{"formula": "Si2Cl6(ads) → SiCl2SiCl3(ads) + Cl(ads) on Si-terminated Mo3Si(110), CO-precovered at 3.0 nm⁻²", "case": "1.35 nm² of surface per periodic cell", "xc": "optB88-vdW//rev-vdW-DF2", "remark": "the same calculation in rev-vdW-DF2 missed its lab check on clean surfaces' barriers; DFT didn't follow the whole path; it binds differently on the clean surface; the clean surface's value is doubtful", "change in apparent activation energy relative to the clean surface, both measured from the gas phase [eV]": -0.02}
{"formula": "non-crystalline Si2N2O with functional groups at areal densities of 1.7 nm⁻² (NH2), 3.4 nm⁻² (OH) and 3.4 nm⁻² (NH)", "case": "etch step (*NH)(*O)SiF2 + HF(g) + H2O(g) → (*NH)SiF3 + *OH + H2O(g) (HF breaking the Si-O back bond, with H2O as the proton's relay; once the site has reacted with 1 HF), reacting Si with initial Si–F 1.58, 1.60 Å, Si–O 1.62 Å and Si–N 1.68 Å, 1.62 Å bond cleaved, 1.18 nm² supercell", "xc": "HSE06-D3(BJ)//r2SCAN+rVV10", "remark": "not checked against measurements; its edge-sharing tetrahedra may be unusually reactive; one patch of a glass that a learned potential made; one site of one small amorphous model; the surface is metastable, as it has a lower form", "overall reaction energy (isolated reactants to isolated products) [eV]": -0.27, "final-state energy relative to the separated reactants (products still adsorbed) [eV]": -0.72}
{"formula": "AlSb (aluminium antimonide)", "sg": "F-43m, no. 216", "case": "Si_Al substitutional defect at a 30° Shockley partial with Sb core, Burgers vector 1/6⟨112⟩, line along ⟨110⟩, glide plane (111), core structure: glide set, with its core atoms paired along the line, one defect per 17.5 Å of line", "xc": "r²SCAN", "Si nearest-neighbour distance at the dislocation core (q = -1) [angstrom]": 2.56, "Löwdin charge on Si at the dislocation core in charge state -1 [e]": 0.06, "distance from the dislocation core center to the most stable site, q = -1 [angstrom]": 3.6, "excess Voronoi volume, in the undecorated dislocation core, of the lowest-energy site for defect charge -1 [%]": -0.3}
{"formula": "amorphous oxide with a metal composition of In:Ga:Zn = 5:1:3", "case": "In atom (bonded to 6 O at 2.08 to 2.37 Å), quenched sample no. 6, free of defects", "xc": "LAK on r2SCAN geometries", "remark": "such values missed their lab check, which had only other elements; a learned potential made the glass", "¹¹⁵In quadrupolar coupling constant C_Q [MHz]": 218}
{"formula": "SiO2/Si(001) interface (model 2)", "case": "Si dangling bond (backed by three Si, a centre of the Pb family) near the interface, 1.2 Å into the Si from interface 2, total charge 0, reaction: Si-H + NH3 → Si-NH2 + H2", "xc": "r2SCAN + transition-state theory with a kT/h prefactor", "remark": "one path at one site in one model; the bonds that change differ from those named; the products have a lower arrangement; not checked against measurements", "log10 of the ZPE-corrected reverse rate constant in s⁻¹ at 125 °C": 6.0, "log10 of the ZPE-corrected reverse rate constant in s⁻¹ at 400 °C": 9.1}
{"formula": "β-trisilicon tetranitride", "sg": "P63/m, no. 176", "case": "(C_{Si} + Ti_{Si}) complex, charge -3, spin 1/2, about C1 symmetry, nucleus: C with 3 N at 1.43 to 1.51 Å and 1 Si at 1.88 Å, part of the defect, 3.12 Å from the atom with the most spin", "xc": "PBEsol on HSE06 geometries", "isotropic HFCC for ¹³C [MHz]": 4.38, "¹³C anisotropic hyperfine parameter b (A∥ = a + 2b) [MHz]": 0.66, "local spin population from Voronoi analysis [electrons]": -0.001}
{"formula": "a free-standing (100) film of 8 cation layers cut from polar orthorhombic (Pmn21) HfO2", "case": "indexed on a 3.4 × 5.1 × 3.8 Å cell, with 3 H2O taken up on each face per 39 Å² cell", "xc": "r2SCAN+rVV10", "remark": "not checked against measurements", "average net cation charge from Bader analysis in cation layer 1 from the surface, mean of both surfaces [e]": 2.67, "average net cation charge from Bader analysis in cation layer 2 from the surface, mean of both surfaces [e]": 2.67, "average net cation charge from Bader analysis in cation layer 3 from the surface, mean of both surfaces [e]": 2.66, "average net cation charge from Bader analysis in cation layer 4 from the surface, mean of both surfaces [e]": 2.66}
{"formula": "amorphous In-Ga-Zn oxide (In:Ga:Zn = 5:1:6)", "case": "O atom (bonded to 1 In and 3 Zn; 3.95 Å from the defect) at an O vacancy with one H 2.1 Å away (charge -1; as H on metal; the missing O was bonded to 2 In and 2 Zn; the metals nearest to the vacant site are In at 1.4 Å, Zn at 2.2 Å, Zn at 2.6 Å, Zn at 2.7 Å and In at 2.7 Å)", "xc": "r²SCAN", "remark": "such values missed their lab check; a learned potential made the glass; the structure isn't a minimum in HSE06; it may ionize in a larger cell; metals trap two of the electrons, and in HSE06 such forms are almost never as stable as charge +1", "¹⁷O quadrupole coupling constant (C_Q) [MHz]": 2.57, "EFG asymmetry parameter η": 0.50}
{"formula": "W5Si3 (pentatungsten trisilicide)", "sg": "I4/mcm, no. 140", "case": "W5Si3-type, (110)[1-11] shear, other stress components relaxed", "xc": "r²SCAN", "shear stress based on instantaneous area at a shear strain γ of 1.4% [GPa]": 2.02, "shear stress based on instantaneous area at a shear strain γ of 3.5% [GPa]": 5.00, "shear stress based on instantaneous area at a shear strain γ of 7% [GPa]": 9.69, "shear stress based on instantaneous area at a shear strain γ of 10.5% [GPa]": 13.6, "shear stress based on instantaneous area at a shear strain γ of 14% [GPa]": 16.3, "shear stress based on instantaneous area at a shear strain γ of 17.5% [GPa]": 17.7}
{"formula": "V_N near the interfaces of Si3N4 on polar-terminated GaN", "case": "GaN(0001)/a-Si3N4, Ga face, interface 1, distance 3.4 Å into a-Si3N4", "xc": "HSE", "remark": "one site in one model; shallow levels aren't counted", "thermodynamically stable charge state for E_F at the GaN valence band maximum [e]": 1, "most stable defect charge when the Fermi energy is at the bottom of the GaN conduction band [e]": -1}
{"formula": "NbAs", "sg": "I41md", "case": "free-standing 2.95 nm thick (001) film, 20 atomic layers, unlike faces with the top one Nb-terminated", "xc": "RPBE on rescaled r2SCAN geometries", "highest atom-resolved magnetic moment [Bohr magnetons]": 1.03, "minimum local magnetic moment (negative if antiparallel to the largest) [Bohr magnetons]": -0.03, "sum of local magnetic moments per 20-atom cell [Bohr magnetons]": 1.05}
{"formula": "non-crystalline In-Ga oxide of metal composition In:Ga = 1:2", "case": "O atom (bonded to 3 Ga at 1.83 to 2.00 Å), quenched sample no. 3, free of defects", "xc": "LAK on r2SCAN geometries", "remark": "such values missed their lab check; a learned potential made the glass", "¹⁷O quadrupole coupling constant (C_Q) [MHz]": 5.35}
{"formula": "Nb-O bond breaking by H3PO4(aq) in Nb2O5 modeled as a NbO(OH)2-ONbO(OH)2 cluster", "case": "extra explicit waters: 3, etchant: 1 M, path: new group binds to the metal first", "xc": "ωB97M-V/SMD//B3LYP-D4", "remark": "this method missed its lab check; includes the metal's uptake of water; the metal may hold too few waters; forms with a further bridge, which can be much lower, were left out", "ΔE_elec of the reactant complex vs. separated reactants [kJ mol⁻¹]": -98.0, "electronic energy ΔE of the first TS (formation of the niobium-oxygen bond) with the isolated reactants as zero [kJ mol⁻¹]": -105.0, "electronic energy of the intermediate (bond intact, new non-water ligand on the metal) relative to separated reactants [kJ mol⁻¹]": -147.0, "relative electronic energy of TS2 (Nb-O scission, separated reactants as zero) [kJ mol⁻¹]": -103.0, "electronic energy change from the isolated reactants to the product complex [kJ mol⁻¹]": -123.9}
{"formula": "GaF3(01-12), fivefold site", "case": "ligand transfer F* + GeCl4 → Cl* + GeFCl3, which hands Cl to a top Ga atom (originally bonded to 5 F), simulation cell with a 2.01 nm² cross-section parallel to the surface", "xc": "rev-vdW-DF2//r2SCAN+rVV10", "remark": "not checked against measurements", "ΔE_min of the bound states found relative to the separated reactants [eV]": -1.10}
{"formula": "cassiterite (tin(IV) oxide)", "case": "(Nb_{Sn} + Zn_{Sn}) complex, charge +1, spin 1, about C1 symmetry, nucleus: Sn with 6 O at 2.03 to 2.08 Å, 4.7 Å from the atom with the most spin", "xc": "DD-PBE0 on HSE06 geometries", "local spin population from Voronoi analysis [electrons]": -0.001}
{"formula": "all-amorphous Al2O3-on-InGaZn4O7 stack", "case": "O atom (bonded to 1 Al at 1.77 Å and 2 Zn at 1.88 to 2.02 Å; 2.8 Å from the defect's centre; 0.4 Å into the amorphous Al2O3 from the interface) at an O vacancy (charge 0; 0.1 Å into the amorphous Al2O3 from the interface) in a stack", "xc": "r2SCAN ΔSCF on HSE06 geometries", "remark": "atoms' shifts narrowly missed their lab check; one small model of the interface; includes a wider rearrangement of the stack", "O 1s CLS vs. the same atom with the defect absent [eV]": -0.47}
{"formula": "F_S in free-standing monolayer 2H-MoS2 under 2% biaxial tensile strain", "xc": "HSE", "remark": "a lower bound, as the guest's own compounds aren't counted; not checked against measurements", "formation energy in charge state 0, Mo-rich conditions, with F in equilibrium with F2 gas [eV]": -1.75, "formation energy in charge state 0, S-rich conditions, with F in equilibrium with F2 gas [eV]": -0.31}
{"formula": "pristine C54 TiSi2(001)", "case": "C atom (bonded to O and Co; one of 2 alike) of intact adsorbed dicobalt hexacarbonyl tert-butylacetylene, 0.64 nm⁻² coverage", "xc": "PBEsol ΔSCF on r2SCAN+rVV10 geometries", "remark": "its lab check passed, but had no case like this; the thin slab distorts; the surface is metastable, as it has a lower form; partly dissociated, with a bond stretched by over 18%", "C 1s binding energy (referenced to the Fermi level, calibrated to one measured line) [eV]": 286.16}
{"formula": "Si(111), with one H on each top Si atom", "case": "etch step (*Si)3Si(CH3) + H2O(g) → (*Si)2Si(CH3)(OH) + *SiH (H2O breaking the Si-Si back bond), 1.15 nm² cell", "xc": "r2SCAN+rVV10", "length of the new silicon–oxygen bond in the reaction product [angstrom]": 1.68, "length of the new silicon–hydrogen bond in the reaction product [angstrom]": 1.49}
{"formula": "amorphous InGaZnO4 with a surface OH density of 6.9 nm⁻²", "case": "band of the Ga-O stretch of OH bonded to Ga and W (mixed with the antisymmetric W-F stretch of F bonded to W; Ga-F stretch of F bonded to Ga and W; one mode per cell) at the reacting site before the step O-WF5* + H2O → O-WF4(OH)* + HF (earlier: WF6 binds at O-H and loses F as HF), cell covering 1.2 square nanometres", "xc": "r2SCAN+rVV10", "remark": "one small patch, and a learned potential made the glass", "d_avg of the bonds involved in the stretching mode [angstrom]": 1.967, "Cartesian force constant of the bonded pair projected onto the bond axis [eV/Å²]": 6.4, "proportion of the band due to the named motion [%]": 39}
{"formula": "gas-phase conversion of GaHF2 to GaH2F via protonolysis by H2 with release of HF", "xc": "ωB97M-V//ωB97X-D3(BJ)", "Eckart transmission coefficient for the highest-energy transition state at 100 °C": 2.2, "Eckart transmission coefficient for the highest-energy transition state at 200 °C": 1.6, "Eckart transmission coefficient for the highest-energy transition state at 300 °C": 1.4, "Eckart transmission coefficient for the highest-energy transition state at 400 °C": 1.3}
{"formula": "MoO2Br2* → MoOBr2* + O* on Br-precovered, Si-terminated tetragonal MoSi2(112) (6.5 Br/nm²)", "case": "1.24 nm² of surface per periodic cell", "xc": "rev-vdW-DF2", "remark": "the layer has a lower arrangement that the search missed; the saddle has no imaginary mode on a rigid slab; the surface itself rearranges", "Mo-O separation at the saddle point for the dissociating bond [angstrom]": 3.37, "net atomic Bader charges summed over the adsorbate in the transition state [e]": -2.71, "zero-point energy contribution to the forward activation barrier [eV]": -0.02}
{"formula": "Pt2(CO)2Cl4 (solid)", "case": "P42/m molecular crystal with 2 formula units in the primitive unit cell", "xc": "rev-vdW-DF2", "dens. [g/cm3]": 4.556, "lattice constant a [Å]": 10.785, "lattice constant c [Å]": 3.685, "wavenumber of the lowest-lying optical phonon at the Brillouin zone center [1/cm]": 17}
{"formula": "interstitial O in amorphous In-Zn oxide (In:Zn = 1:1)", "xc": "HISS", "remark": "a learned potential made the glass; not checked against measurements; it may sooner change its charge at most sites; a lower hop is often missed", "standard deviation over sites of the lowest single-hop barrier (charge 0, the O-O bond passes to another pair of O) [eV]": 0.15}